formula, symmetry, system, theory, remark, result, lab value
gaseous SnH2(py)⁺, -, "doublet, cation of: dihydrido(pyridine)tin", ωB97X-D3(BJ), -, Sn-H distance (center to ligand) 1.707 Å; Sn-N distance 2.177 Å; H-Sn-H angle 118 degrees; H-Sn-N angle 99 degrees, -
CH3C(O)O adsorbed on Ni(111), -, -, optB88-vdW//rev-vdW-DF2, the same calculation in rev-vdW-DF2 missed its lab check, "formation energy (against CH4(g), H2O(g) and H2(g)) 1.24 eV", -
diamond cubic Si, "Fd-3m, cubic", substitutional nickel atom, r2SCAN with HSE06 band edges, less sure for a partly filled d or f shell; this method missed its lab check, transition level above valence band (0/-1) 0.73 eV; transition level below conduction band (0/-1) 0.41 eV, "Si (Fd-3m): defect level above the valence band = 0.82 eV (for Ni, acceptor), defect level below the conduction band = 0.43 eV (for Ni, acceptor)"
Ir, "Fm-3m, cubic", "isolated [111] nanowire with a diameter of 0.92 nm, made, 31 atoms in one repeat length", RPBE on rescaled r2SCAN geometries, this method missed its lab check on elements' work functions, work function 4.97 eV, -
one Hf atom filling a single Si vacancy in the top atomic layer of the Si-terminated (110) facet of Mo3Si, -, -, BEEF-vdW on rescaled rev-vdW-DF2 geometries, the same calculation in rev-vdW-DF2 missed its lab check on pure metals, "substitution energy (Hf taken from solid Hf, Si returned to solid Si) 1.52 eV; segregation energy (from the like site 3.2 Å deep, negative if this site is favored) -0.33 eV", -
gaseous SF4Cl⁻, -, "singlet, anion of: chlorotetrafluorosulfur", ωB97X-D3(BJ), -, shortest S-F distance (center to ligand) 1.574 Å; longest S-F distance (center to ligand) 1.701 Å; S-Cl distance 2.500 Å; smallest Cl-S-F angle 84 degrees; largest Cl-S-F angle 175 degrees; smallest F-S-F angle 86 degrees, -
clean (100) surface of Si0.5Ge0.5 with p(2×2) ordering of buckled dimers, -, "reaction SiHCl3 → SiHCl2* + Cl*, 1.22 nm² supercell, gas pressure 10 Pa", transition-state theory on rev-vdW-DF2//r2SCAN+rVV10, this method missed its lab check on sticking probabilities; a lower path may exist; one random arrangement of the alloy, "log10 of the net rate per site in s⁻¹, ignoring competing reactions (150 °C) -0.4; log10 of the net rate per site in s⁻¹, ignoring competing reactions (250 °C) -0.3; log10 of the net rate per site in s⁻¹, ignoring competing reactions (350 °C) -0.3; log10 of the net rate per site in s⁻¹, ignoring competing reactions (450 °C) -0.5", -
glassy InGaZnO4, -, "O atom (neighbours Ga at 1.81 Å (which has 4 O), Ga at 1.85 Å (4 O), Zn at 2.08 Å (4 O)), defect-free, melt-quenched sample 5, broadened by 1 eV, energy scale aligned to the experimental peak of ZnO", LAK with a full core hole on r2SCAN geometries, such values missed their lab check; a learned potential made the glass, onset of the O K-edge absorption (where the cross-section reaches 0.25 Mb) 532.67 eV; centroid of the O K-edge absorption (over 528 to 548 eV) 538.46 eV; peak energy of the O K-edge absorption (the only peak) 535.6 eV, -
"amorphous mixed oxide of indium, gallium and zinc in the atomic proportions 4:1:1", -, "H atom (neighbours In at 1.75 Å (which has 3 O); nearest O at 2.56 and 2.70 Å) at an O vacancy holding one H (charge -1; as H on metal; the missing O was bonded to 3 In and 1 Ga; nearest metals In at 2.2 Å, In at 2.2 Å, Ga at 2.6 Å, In at 2.9 Å and In at 3.0 Å)", HSE06 on r2SCAN geometries, "such values missed their lab check, which had only other elements; a learned potential made the glass; metals trap two of the electrons, and in HSE06 such forms are almost never as stable as charge +1; includes a lasting rearrangement of the glass", quadrupole coupling C_Q of ²H 0.061 MHz; field-gradient asymmetry η 0.15, -
amorphous SiO2 with one OH group per six Si atoms (Si36O75H6 model), -, "reaction Si-O + HF → Si-F + H-O of one molecule with one Si-O bond, one bond chosen as representative, 1.62 Å long, coordination 4 O at the attacked Si and 2 Si at the leaving O, angle at that O 142°", r2SCAN+rVV10, not checked against measurements; the glass is a bond-switching model, energy of the molecule beside the bond before it reacts (relative to the free gas and the empty glass) -0.62 eV, -
"Pca21-phase HfO2 in which Zr fills adjacent cation planes normal to a in turn, on 25% of the cation sites", -, "no applied stress, Hf24Zr8O64 model cell, single-domain crystal, axis convention: 1 the longest axis, 3 parallel to P on the fluorite-referenced branch", r2SCAN+rVV10, not checked against measurements, "piezoelectric constant d33 -2.2 pm/V; piezoelectric constant d31 -2.4 pm/V; piezoelectric constant d32 -2.1 pm/V; piezoelectric constant d15 -2.4 pm/V; piezoelectric constant d24 6.8 pm/V; piezoelectric constant d33,f of a clamped film (along c) -3.67 pm/V", -
SiO2(101) surface (α-cristobalite) bearing 4.9 OH/nm² as single silanols, -, "reaction O-SiMe2(NMe2)* + H2 → O-SiHMe2* + HNMe2 (co-reactant's ligand exchange; following O-H* + SiMe2(NMe2)2 → O-SiMe2(NMe2)* + HNMe2; the grafted Si is bonded to one O of the surface), 1.63 nm² surface cell", transition-state theory on rev-vdW-DF2//r2SCAN+rVV10, r2SCAN+rVV10 missed its lab check on barriers, "log10 of the rate of crossing the barrier in s⁻¹ (from the gas at 1 Torr, per free site, 100 °C) -24.1; log10 of the rate of crossing the barrier in s⁻¹ (from the gas at 1 Torr, per free site, 200 °C) -18.3; log10 of the rate of crossing the barrier in s⁻¹ (from the gas at 1 Torr, per free site, 300 °C) -14.5; log10 of the rate of crossing the barrier in s⁻¹ (from the gas at 1 Torr, per free site, 400 °C) -11.8", -
the gas-phase dissociative electron attachment e⁻ + SiCl3(OiPr) → SiCl2(OiPr) + Cl⁻, -, -, r2SCAN-D4//ωB97X-D3(BJ), not checked against measurements, thermochemical threshold energy at 0 K 1.12 eV, -
Sc(Me-amd)Cp adsorbed on Al/Sc-terminated Al3Sc(111), -, "Me-amd: N,N'-dimethylacetamidinate", rev-vdW-DF2, this method missed its lab check, "formation energy (against Sc(s), CH4(g), NH3(g) and H2(g)) 5.70 eV", -
second transition state in the aqueous cleavage of the Si-N bond of SiH(NH2)2-NHSiH3 (a cluster model of hydrogen-rich nitride or polysilazane) by F⁻, -, "3 further explicit waters, etchant at 1 mol/L, associative path; at this point: H transfer", B3LYP-D4/C-PCM, -, Si-N distance (bond to the leaving group) 1.967 Å; magnitude of the imaginary frequency 1045 cm-1, -
tailed-C7 adsorbed on Mo(110), -, tailed-C7: a ring of six bare carbon atoms with a seventh on it, rev-vdW-DF2, -, net Bader charge on the adsorbate -3.32 e; work function change on adsorption (one adsorbate per 1.12 nm²) 0.11 eV; highest harmonic wavenumber of the adsorbate 1144 cm-1, -
clean C54-TiSi2(001), -, "N atom (bonded to 3 Si) of intact adsorbed trisilylamine, 0.64 nm⁻² coverage", RPBE ΔSCF on r2SCAN+rVV10 geometries, "its lab check passed, but had no case like this; the thin slab distorts; the surface is metastable, as it has a lower form; at best metastable, as a reacted form is lower; a bond of the surface opens", "core-level N 1s binding energy (from the Fermi level, calibrated to one measured line) 397.90 eV", -
"iPrOH adsorbed on hydroxylated wurtzite ZnO(10-10), with 3.0 terminal OH, 3.0 bridging OH and 3.0 H2O per nm²", -, "molecular adsorption, coverage 0.75 nm⁻²", r2SCAN+rVV10, -, net Bader charge on the adsorbate -0.01 e; vacuum level shift on adsorption -0.15 eV, -
amorphous Ga2O3, -, "O atom (neighbours Ga at 1.82 Å (which has 4 O), Ga at 1.87 Å (5 O), Ga at 1.94 Å (5 O); 3.14 Å from the defect) at an O vacancy (charge +2; the missing O was bonded to 3 Ga; nearest metals Ga at 1.8 Å, Ga at 2.2 Å, Ga at 2.4 Å, Ga at 2.4 Å and Ga at 3.2 Å)", HSE06 on r2SCAN geometries, "such values missed their lab check; a learned potential made the glass; includes a lasting rearrangement of the glass; the sign means little, as η is near 1", quadrupole coupling C_Q of ¹⁷O -3.69 MHz; field-gradient asymmetry η 0.95, -
β-Si3N4(0001) with 6.0 NH2 and 6.0 NH per nm², -, "band of the umbrella of CH3 bonded to Si (2 modes per cell) at the reacting site after the step N-H* + SiMe3Cl → N-SiMe2Cl* + CH4, 1.5 nm² cell", DFT (PBEsol), such values missed their lab check in r2SCAN+rVV10; the product may have lower forms, harmonic wavenumber (intensity-weighted mean) 1205 cm-1, -
clean Cu(111), -, "surface Cu atom (bonded to H and 9 Cu, and to Si of the adsorbate; 0.1 Å above the adsorbate-free surface's top heavy atom; one of 2 alike) beside the adsorbed product of the step SiH4 → SiH3* + H*, 1.14 nm⁻² coverage", r2SCAN ΔSCF on r2SCAN+rVV10 geometries, "its lab check passed, but had no case like this; the product may have lower forms", "core-level Cu 2p3/2 binding energy (from the Fermi level, calibrated to one measured line) 932.92 eV; core-level Cu 2p3/2 binding-energy shift (relative to the substrate's own line) 0.12 eV; initial-state part of the Cu 2p3/2 shift (relative to the substrate's own line) 0.14 eV; final-state (screening) part of the Cu 2p3/2 shift (relative to the substrate's own line) -0.02 eV", -
the gas-phase dissociative electron attachment e⁻ + Mo(CO)4(PMe3) → Mo(CO)3(PMe3)⁻ + CO, -, -, ωB97M-V//ωB97X-D3(BJ), not checked against measurements, thermochemical threshold energy at 0 K 0.68 eV, -
hydrogen–tungsten neutral-atom pair in isolation, -, "lowest state found, E(AB) − E(A) − E(B)", scalar-relativistic MP2, "not checked against measurements; lacks spin-orbit coupling, which matters here", interaction energy (0.5 Å apart) 129.2 eV; interaction energy (0.6 Å apart) 72.38 eV; interaction energy (0.7 Å apart) 41.88 eV; interaction energy (0.8 Å apart) 24.63 eV; interaction energy (0.9 Å apart) 14.23 eV; interaction energy (1 Å apart) 7.721 eV, -
clean (11-20) AlN, -, "neutral P atom on N's site, 1.07 nm² supercell", r2SCAN+rVV10, -, "change in the cell's outward dipole (with P in the top atomic layer, from the slab with P in the fifth atomic layer) -0.15 e Å; change in the cell's outward dipole (with P in the second atomic layer, from the slab with P in the fifth atomic layer) 0.03 e Å; change in the cell's outward dipole (with P in the third atomic layer, from the slab with P in the fifth atomic layer) -0.05 e Å; change in the cell's outward dipole (with P in the fourth atomic layer, from the slab with P in the fifth atomic layer) 0.01 e Å", -